Calculated properties

Compound & Space group & Theory & Formation energy from the elements [eV atom⁻¹] & measured \\
\hline
cubic SrTiO3 & Pm-3m & rev-vdW-DF2 & -3.37 & formation enthalpy -1672.4 kJ/mol (298 K) \\
CaGe & Cmcm & DFT-r2SCAN & -0.76 & - \\